r2SCAN ΔSCF predicts that an O atom (neighbours Ga at 1.93 Å (which has 6 O), Zn at 1.94 Å (5 O), In at 2.07 Å (5 O)) in amorphous InGaZnO4 (sample 5, generated by quenching, no defect introduced) (remark: not checked against measurements; a learned potential made the glass) has an O 1s core-level binding energy shift relative to the O average in the defect-free film of -0.72 eV.